Computed values

## Li2CrF6 in P42/mnm
r2SCAN meta-GGA results
remark: doubtful
calculated widest gap in the density of states around E_F: 1.346 eV

## K2PdF3Br(010) surface in Amm2, 9.9 Å thick film
HSE06 hybrid DFT results
mean NN distance: 2.237 Å
film thickness (nucleus to nucleus): 8.652 Å
minimum interatomic distance: 1.950 Å

## BeSb2 in C2/c, substitutional Pb impurity at the Sb site (site 4 of 5), Pb doping level: 3.12%
r2SCAN meta-GGA results
unit cell dimension a: 11.93 Å
b-axis lattice constant: 11.91 Å
unit-cell parameter c: 9.345 Å
mean dopant–neighbour distance over the 2 closest atoms: 2.472 Å
ΔV/V (per-atom volumes): 0.137 %

## MgH6Cu3O6Cl2 in P-3m1, neutral interstitial Cl, 36-atom cell, μ_i = μ_i(pure element)
WC results
remark: doubtful: it includes the strain energy of another functional's geometry
energy of formation: 0.43 eV